Calculated properties

When neutral Y_{i} in BiIrY (space group #157) (27-atom cell, from the pure elements) is calculated with PET-MAD-S 1.6 (machine-learned potential), the formation energy is 2.63 eV.
When H_{O} (4-fold site) in Cu2CaO3 (space group #59) (4.17% H) is calculated with DFT (r2SCAN), the lattice constant a is 4.123 Å, the lattice constant b is 10.01 Å, the lattice constant c is 3.523 Å, the mean distance from the doped site to its 2 nearest neighbours is 1.625 Å and the change in volume per atom is -0.638 %.
We ran SevenNet-0 (machine-learned potential) on a neutral Ti interstitial in CaMg2Ti2O7 (space group Imm2) (24-atom cell, from the pure elements) and found that its formation energy is 1.18 eV.
We ran r2SCAN+SOC on NiNbGe (space group #139) and found that its density of states within about 0.4 eV of the Fermi level is 0.614 states/eV per atom.
When Sc_{Bi} in trirutile-type Bi2MgO6 (1 in 8) is calculated with vdW-DF2 (remark: doubtful: it includes the strain energy of another functional's geometry), the substitution energy is -4.87 eV.
We ran DFT-PBEsol on Ca_{Ba} (next to 12 Ag and 6 Au) in Ag5Au5Ba2 (space group #47) (1 in 4) and found that its substitution energy is -0.02 eV.
We ran DFT (r2SCAN) on Zn3Mg3Ni4Sr2 (space group #65) and found that its formation energy is -0.09 eV per atom.
When Co17Sb (space group #12) (middle pair) is calculated with DFT (r2SCAN), the density of states within about 0.4 eV of the Fermi level is 0.819 states/eV per atom, the spin polarisation near the Fermi level is -63.14 %, the net spin moment of the cell is 58.59 μB, the largest spin moment on one atom is 1.907 μB and the interaction energy of the pair (negative for attraction) is -0.137 eV.
We ran DFT-PBEsol on NiTiHfSi3 (space group #6) and found that its density of states within about 0.4 eV of the Fermi level is 0.671 states/eV per atom.
When neutral V_{Hf} in calcium hafnium oxide (space group #74) (30-atom cell) is calculated with Hartree-Fock, the net spin moment of the cell is 4 μB and the largest spin moment on one atom is 0.784 μB.
We ran DFT (r2SCAN) on Zn_{Li} in HgLiCsTe2 (space group #119) (1 in 5) and found that its lattice constant a is 4.736 Å, its lattice constant c is 15.65 Å, its mean distance from the doped site to its 4 nearest neighbours is 2.735 Å and its change in volume per atom is 2.215 %.
We ran DFT (r2SCAN) on P_{As} (site 2 of 2) in Mo3Cs2As3 (space group #187) (1 in 12) and found that its substitution energy is -0.16 eV.
We ran optB88-vdW on neutral Zr_{Hf} (site 2 of 2) in Zr2Hf3S8Te2 (space group #164) (45-atom cell) and found that its density of states within about 0.4 eV of the Fermi level is 0.255 states/eV per atom.
When the CuSr2(100) surface (space group #139) (9.5 Å film) is calculated with hybrid DFT (HSE06), the calculated band gap is 0.00 eV.
We ran hybrid DFT (HSE06) on Sb substituting for Ge in KGeCl3 (space group P21/m) (1 in 6) and found that its substitution energy is 1.36 eV.
When F substituting for O (site 2 of 3) in CsTaP2O8 (space group C2/m) (1 in 24) is calculated with r2SCAN+rVV10 (remark: doubtful: it includes the strain energy of another functional's geometry), the substitution energy is 0.96 eV.
We ran rVV10 on a 2D form of Y2GeCl2 (space group #164) (1 layer) and found that its electron affinity is 4.28 eV.
We ran DFT (r2SCAN) on Ta3CaBa4O12 (space group #229) and found that its lattice constant a is 8.318 Å.
When neutral V_{In} in In2Y6O (space group #225) (36-atom cell, from the pure elements) is calculated with hybrid DFT (HSE06) (remark: doubtful: it includes the strain energy of another functional's geometry), the formation energy is 3.91 eV.
When Tl_{Al} in AlMoV4 (space group #123) (1 in 4) is calculated with PET-OMAD-S (machine-learned potential), the substitution energy is 1.48 eV.
When neutral V_{P} in GaY8P3Se4 (space group #166) (32-atom cell) is calculated with HSE12s, the density of states within about 0.4 eV of the Fermi level is 0.297 states/eV per atom.
When Sc2SbAsO6 (space group #6) is calculated with hybrid DFT (HSE06), the electron effective mass is 0.75 electron masses.
When the NbZr5C6(010) surface (space group #12) (4.9 Å film) is calculated with DFT-PBEsol, the density of states within about 0.2 eV of the Fermi level is 0.477 states/eV per atom.
When Sn_{Ga} in WMnGa2O8 (space group #65) (1 in 8) is calculated with r2SCAN+rVV10, the net spin moment of the cell is 13 μB and the largest spin moment on one atom is 2.782 μB.